RPBE predicts that scandium at the symmetric [001] tilt boundary Σ13 (510) of bcc molybdenum (segregant areal density 1.32 nm^-2) (remark: the same calculation in r2SCAN missed its lab check) has a minimum segregation energy over all sites, relative to the most stable bulk Mo site (negative if bound) of -1.02 eV.
ωB97M-V//ωB97X-D3(BJ) predicts that the gas-phase dissociative ionization e⁻ + Ga(NH2)(NHtBu)2 → Ga(NHtBu)2 + NH2⁺ + 2 e⁻ (remark: not checked against measurements) has a thermochemical onset at 0 K of 14.90 eV.
ωB97X-D3(BJ) gives the gas-phase reaction Ru(C2H5)Cp(CO)2 + C6H5OH → Ru(OC6H5)Cp(CO)2 + C2H6 (second reactant: a molecular model of a phenolic hydroxyl; surface modeled: an oxidised carbon mask, or a resist) a distance between the Ru and C atoms of the reacting bond in the first reactant of 2.13 Å, a Ru–C Mayer bond order in the first reactant (reacting bond) of 0.91, a q(Ru) (Hirshfeld, reactant 1) of 0.33 e, a bond distance d(H–O) (reactant 2, reacting bond) of 0.96 Å and a MBO of the reacting H–O bond in reactant 2 of 0.96.
hybrid DFT (HSE06) gives Ga on In's site next to Ga on In's site in bixbyite In2O3 (space group Ia-3) (charge +1, spin 1/2, on the In site with 6 O at a mean 2.18 Å and the In site with 6 O at a mean 2.19 Å, about C1 symmetry, nucleus: In with 6 O at 2.12 to 2.31 Å, 2.31 Å from the atom with the most spin) (remark: the isotropic part lacks core polarization) a Fermi contact hyperfine parameter a of ¹¹⁵In of -47.5 MHz and an axial hyperfine parameter b for indium-115 (with A∥ = a + 2b) of -2.21 MHz.
DFT (r2SCAN) gives H in an interstitial position in theta-alumina (space group C2/m, #12) (charge +1, Cs symmetry, local vibrational mode: the highest of 2, mainly a stretch of O-H) a mode kinetic energy fraction on the defect H of 0.94 and a squared amplitude of the normalised mass-weighted eigenvector on one O atom at a distance of 0.97 Å from the defect H of 0.06.
r²SCAN+rVV10 predicts that a surface Cu atom (bonded to 9 Cu, and to O of the adsorbate; 0.1 Å above the adsorbate-free surface's top heavy atom; one of 2 alike) beside intact adsorbed SiMe2(OMe)2 on bare Cu(111) (coverage 1.14 per nm²) has a minimum Cu–Cu bond length of 2.53 Å, a maximum Cu–Cu bond length of 2.55 Å and a distance from surface Cu to the bonded O atom of the adsorbate of 2.32 Å.
PBE0-D3(BJ)//ωB97X-D3(BJ) gives the ligand-exchange pathway from VCl4 + SiH(CH3)3 to VHCl3 + SiCl(CH3)3 in the gas phase (remark: not checked against measurements) an enthalpy barrier at 298 K with respect to the free reactants on the doublet potential energy surface of 65.9 kJ mol⁻¹.
rev-vdW-DF2 predicts that the band of the O-H stretch of hydrogen-bonded OH bonded to two Hf (the lower in wavenumber of 2 such; one mode per cell) at the reacting site after the step N-H* + MoO2Cl2 → N-MoO2Cl* + HCl on amine-functionalized monoclinic HfO2(001) (3.8 bridging NH2 per nm², 3.8 bridging OH per nm²) (cell area 1.1 nm²) (remark: not checked against measurements; the product may have lower forms) has an IR intensity per cell with the field normal to the surface of 1.2 km/mol.
r²SCAN+rVV10 gives the etch step (*Ge)2GeF2 + Cl2(g) → (*Ge)GeClF2 + *GeCl (Cl2 breaking the Ge-Ge back bond; once the site has reacted with 1 F2) on F-terminated Ge(111) with one F per top-layer Ge atom (1.25 nm² surface cell) (remark: not checked against measurements; an adsorbed atom starts beneath the surface; other bonds change too) a ΔE from the separated reactants to the product of -1.70 eV.
DFT (r2SCAN) predicts that a complex of a Be-on-Ga substitution and H in an interstitial position in gallium antimonide (GaSb) (charge 0, C3v symmetry, atom: the defect's H, with 1 Be and 1 Sb as neighbours) (remark: nearly free or unstable along this axis, and far from harmonic) has a middle eigenvalue of the on-site force-constant matrix with all other atoms held fixed of 0.22 eV/Å² and an on-site force constant along the softest direction (all other atoms fixed) of 0.21 eV/Å².
hybrid DFT (HSE06) gives a Ge dangling bond (backed by three O) after H addition, near the GeO2/Ge(110) interface (2.0 Å from interface 2 on the amorphous GeO2 side) (remark: one site in one model; a lower structure may be missing; not checked against measurements) an energy change on passivation, with atoms exchanged with H2 molecules and the Fermi level at the centre of the germanium band gap (negative if energy is released) of -1.16 eV.
LAK on r²SCAN geometries gives a Zn atom (bonded to 4 O; 3.20 Å from the defect) at an O vacancy (charge +2; the missing O was bonded to 2 Ga and 2 Zn; nearest metals Zn at 2.1 Å, Ga at 2.5 Å, Ga at 2.6 Å, Ga at 2.6 Å and Zn at 2.7 Å) in amorphous ternary oxide containing gallium and zinc in a mole ratio of 1 to 2 (remark: such values missed their lab check; a learned potential made the glass) a C_Q(⁶⁷Zn) of 15.9 MHz.